First-principles data

## AlNbO4 (aluminum niobate) (P2/c, monoclinic)
r2SCAN results
G_Hill: 96.31 GPa
isotropic Young's modulus in the Voigt–Reuss–Hill (VRH) scheme: 252.2 GPa
Poisson's ratio (Voigt–Reuss–Hill average): 0.309
aggregate compressional wave velocity V_P: 8.292 km/s
aggregate shear-wave velocity V_S: 4.355 km/s